Q: What does r2SCAN+rVV10 give for monoclinic Cs2 Pa2 Pu1 Te6 (space group C2/m)?
A: The net magnetic moment is 0.73 μB/atom.

Q: What does r2SCAN give for YMnCoB2 (space group I-4m2)?
A: The net magnetic moment is 0.44 μB/atom.

Task: estimate the r2SCAN result for tetragonal C1 Ca1 Mn2 Si2 (space group P4/mmm).
Answer: net magnetic moment 0.00 μB/atom

Q: What does r2SCAN give for monoclinic Fe1 Se5 Th2 (space group C2/c)?
A: The net magnetic moment is 0.00 μB/atom.